Computed values

| compound | symmetry | system | functional | result | experiment |
|---|---|---|---|---|---|
| FeCoPtRh | Pmmm, orthorhombic | - | SevenNet-0 (machine-learned potential) | Voigt–Reuss–Hill shear modulus 72.45 GPa; isotropic Young's modulus in the Voigt–Reuss–Hill (VRH) scheme 189.7 GPa; ν (Hill average) 0.309; isotropic aggregate VP 4.489 km/s; shear sound speed (polycrystalline) 2.361 km/s; θD^el 332.7 K | - |
| Ga3InSb4 | P3m1 | - | PET-MAD-S 1.6+D3(BJ) (machine-learned potential) | Voigt–Reuss–Hill shear modulus 27.10 GPa; isotropic Young's modulus in the Voigt–Reuss–Hill (VRH) scheme 68.50 GPa; elastic stiffness c11 87.19 GPa; elastic stiffness c12 31.89 GPa; elastic stiffness c13 23.27 GPa; elastic stiffness c33 104.4 GPa | - |
| WNi₂Al | Fm3̄m, cubic | - | PET-OMat-S (machine-learned potential) | Voigt–Reuss–Hill shear modulus 43.64 GPa; isotropic Young's modulus in the Voigt–Reuss–Hill (VRH) scheme 122.5 GPa; elastic stiffness c11 227.3 GPa; elastic stiffness c12 201.8 GPa; elastic stiffness c44 92.79 GPa; ν (Hill average) 0.403 | - |
| 6H-ZnS | P63mc | started as P63mc (form 2) | PBE | Voigt–Reuss–Hill shear modulus 33.14 GPa; isotropic Young's modulus in the Voigt–Reuss–Hill (VRH) scheme 85.97 GPa; elastic stiffness c11 117.9 GPa; elastic stiffness c12 53.10 GPa; elastic stiffness c13 39.83 GPa | ZnS (phase not stated): shear modulus = 31 GPa (polycrystal, 298 K); ZnS (zinc blende, F-43m): Young's modulus = 74.5 GPa |
| Ga₅PAs₃Sb | Cm, monoclinic | - | PET-MAD-S 1.6 (machine-learned potential) | Voigt–Reuss–Hill shear modulus 40.30 GPa; isotropic Young's modulus in the Voigt–Reuss–Hill (VRH) scheme 99.46 GPa; ν (Hill average) 0.234; empirical-model Hv 6.086 GPa; isotropic aggregate VP 4.743 km/s; shear sound speed (polycrystalline) 2.795 km/s | - |
| Be₃HgS₂Se₂ | R3m, rhombohedral | - | PET-OMat-S (machine-learned potential) | Voigt–Reuss–Hill shear modulus 35.20 GPa; isotropic Young's modulus in the Voigt–Reuss–Hill (VRH) scheme 89.61 GPa; elastic stiffness c11 104.7 GPa; elastic stiffness c12 32.23 GPa; elastic stiffness c13 41.44 GPa; elastic stiffness c33 170.0 GPa | - |
| In₅N₄As | Imm2, orthorhombic | - | PET-MAD-S 1.6 (machine-learned potential) | Voigt–Reuss–Hill shear modulus 43.67 GPa; isotropic Young's modulus in the Voigt–Reuss–Hill (VRH) scheme 115.8 GPa | - |
| ZnHgTe₂ | P3m1, trigonal | on the lattice of CdHgTe2 | LDA | Voigt–Reuss–Hill shear modulus 17.67 GPa; isotropic Young's modulus in the Voigt–Reuss–Hill (VRH) scheme 44.13 GPa; elastic stiffness c11 52.32 GPa; elastic stiffness c12 19.36 GPa; elastic stiffness c13 13.39 GPa; elastic stiffness c33 67.23 GPa | - |
| In₄Te₂SeS | P3m1, trigonal | - | PET-OMat-S+D3(BJ) (machine-learned potential) | Voigt–Reuss–Hill shear modulus 12.98 GPa; isotropic Young's modulus in the Voigt–Reuss–Hill (VRH) scheme 33.59 GPa; elastic stiffness c11 57.59 GPa; elastic stiffness c12 22.34 GPa; elastic stiffness c13 14.11 GPa; elastic stiffness c33 36.80 GPa | - |
| Sc2GaAlN4 | P4/mmm | - | vdW-DF-cx | Voigt–Reuss–Hill shear modulus 158.0 GPa; isotropic Young's modulus in the Voigt–Reuss–Hill (VRH) scheme 378.0 GPa; elastic stiffness c11 455.6 GPa; elastic stiffness c12 63.60 GPa; elastic stiffness c13 117.2 GPa | - |
| Ni2Si | Fm-3m | on the lattice of Pd2Si | MACE-MPA-0 (machine-learned potential) | Voigt–Reuss–Hill shear modulus 32.49 GPa; isotropic Young's modulus in the Voigt–Reuss–Hill (VRH) scheme 79.86 GPa; elastic stiffness c11 83.32 GPa; elastic stiffness c12 32.01 GPa; elastic stiffness c44 38.05 GPa | unstrained Ni2Si (Pnma): Young's modulus = 160.88 GPa |
| Li3As | Fm-3m | - | vdW-DF-C09 | Voigt–Reuss–Hill shear modulus 36.26 GPa; isotropic Young's modulus in the Voigt–Reuss–Hill (VRH) scheme 84.85 GPa; elastic stiffness c11 64.17 GPa; elastic stiffness c12 32.19 GPa; elastic stiffness c44 62.14 GPa | - |
| PbCd₂SSe₂ | P3̄m1, trigonal | - | AM05 | Voigt–Reuss–Hill shear modulus 27.08 GPa; isotropic Young's modulus in the Voigt–Reuss–Hill (VRH) scheme 71.34 GPa; elastic stiffness c11 97.62 GPa; elastic stiffness c12 47.32 GPa; elastic stiffness c13 49.45 GPa; elastic stiffness c33 98.11 GPa | - |
| FeCo2Ni | R-3m | - | PET-OMat-S (machine-learned potential) | Voigt–Reuss–Hill shear modulus 55.30 GPa; isotropic Young's modulus in the Voigt–Reuss–Hill (VRH) scheme 146.9 GPa; elastic stiffness c11 274.3 GPa; elastic stiffness c12 114.3 GPa; elastic stiffness c13 60.96 GPa; elastic stiffness c33 266.7 GPa | - |
| RbNiP₃O₉ | R3, rhombohedral | - | MACE-MPA-0 (machine-learned potential) | Voigt–Reuss–Hill shear modulus 29.58 GPa; isotropic Young's modulus in the Voigt–Reuss–Hill (VRH) scheme 70.43 GPa; elastic stiffness c11 78.63 GPa; elastic stiffness c12 33.13 GPa; elastic stiffness c13 10.91 GPa; elastic stiffness c33 76.86 GPa | - |
| Ag₂Cu₃NiSn₂ | Pm, monoclinic | - | MACE-MPA-0 (machine-learned potential) | Voigt–Reuss–Hill shear modulus 25.66 GPa; isotropic Young's modulus in the Voigt–Reuss–Hill (VRH) scheme 70.51 GPa | - |